Compound, Space group, Method, Result
CoNbV, Imma, r2SCAN meta-GGA, average QTAIM atomic volume of Nb 15.3 Å^3; average QTAIM atomic volume of V 11.4 Å^3; average QTAIM atomic volume of Co 14.6 Å^3
As4CrCs6, P63mc, r2SCAN+rVV10, occupation n_4p per As atom 4.3; VBM-referenced center of mass of the occupied As 4p partial DOS -1.61 eV
F8LaSb, P21/m, r2SCAN meta-GGA, band gap Eg neglecting spin-orbit coupling (r2SCAN) 5.07 eV
AuFrNpSe3, Cmcm, r2SCAN+rVV10, m*_DOS (electrons) 6.2 mₑ; effective DOS Nc (T = 300 K) 3.8e+20 cm^-3; energy of the next same-spin conduction band above the lowest conduction band 0.00 eV; energy of the opposite-spin conduction band minimum above the CBM 0.88 eV; hole effective mass mh* 1.1 mₑ; density-of-states mass md* for holes 1.3 mₑ
Sc2Rh3Al, P4/mmm, r2SCAN meta-GGA, EFG Vzz (Sc) 0.10 ×10²¹ V/m²; scandium electric field gradient (EFG) asymmetry parameter 0.00; magnitude of the Sc quadrupole coupling constant 0.552 MHz; Sc NQR frequency ν_NQR (highest line) 0.118 MHz; EFG Vzz (Al) -0.91 ×10²¹ V/m²; aluminum electric field gradient (EFG) asymmetry parameter 0.00
Ag3Al2Zn3, C2/m, r2SCAN meta-GGA, 400–700 nm absorption cross section per volume of a sphere in water in the small-particle limit 9.0 μm²/μm³; 700–1350 nm absorption cross section per volume of a sphere in water in the small-particle limit 3.0 μm²/μm³
Nb2NiV3, P63/mmc, r2SCAN meta-GGA, shear modulus 77.1 GPa; tensile modulus 205 GPa; Poisson's ratio 0.33; density 7.60 g/cm³; bulk modulus B 202 GPa; Ranganathan–Ostoja-Starzewski anisotropy index 0.10
Fe3Rh4Sc, P4/mmm, r2SCAN meta-GGA, incompressibility 192 GPa
BBe2F2O3Rb, R-3c, r2SCAN meta-GGA, EFG Vzz (O) 6.00 ×10²¹ V/m²; oxygen electric field gradient (EFG) asymmetry parameter 0.60; magnitude of the O quadrupole coupling constant 3.72 MHz; O NQR frequency ν_NQR (highest line) 1.05 MHz; EFG Vzz (F) 5.35 ×10²¹ V/m²; fluorine electric field gradient (EFG) asymmetry parameter 0.00
BaBi2Ga, C2/c, r2SCAN+rVV10, absorptive part of the interband relative permittivity at 0.5 eV 18; absorptive part of the interband relative permittivity at 0.75 eV 19; absorptive part of the interband relative permittivity at 1 eV 17; absorptive part of the interband relative permittivity at 1.25 eV 17; absorptive part of the interband relative permittivity at 1.5 eV 20; absorptive part of the interband relative permittivity at 2 eV 22
Al2Ni3Pt4, C2/m, r2SCAN meta-GGA, occupation n_3d per Ni atom 8.8; occupied Ni 3d band center relative to the Fermi level -1.86 eV; occupation n_5d per Pt atom 9.0; occupied Pt 5d band center relative to the Fermi level -3.95 eV; occupation n_3p per Al atom 2.3; occupied Al 3p band center relative to the Fermi level -4.71 eV
FeHfBr6, C2/c, r2SCAN+U+rVV10, EFG Vzz (Fe) 20.0 ×10²¹ V/m²; iron electric field gradient (EFG) asymmetry parameter 0.09; EFG Vzz (Hf) 1.62 ×10²¹ V/m²; hafnium electric field gradient (EFG) asymmetry parameter 0.50; magnitude of the Hf quadrupole coupling constant 132 MHz; Hf NQR frequency ν_NQR (highest line) 27.5 MHz
Ba2Mg15Zn2, R-3m, r2SCAN meta-GGA, mean Bader charge on barium atoms 1.06 e; mean Bader charge on zinc atoms -1.20 e
Al4Ca2Pd3Si, P-4m2, r2SCAN meta-GGA, ρλ product along the least favorable axis 37.0 ×10⁻¹⁶ Ω m²
FeZn, I4/mmm, r2SCAN meta-GGA, net magnetization 1.15 T; spin polarization P at the Fermi energy -2 %
Ca3PSb, Pnma, r2SCAN+rVV10, formation energy -1.29 eV per atom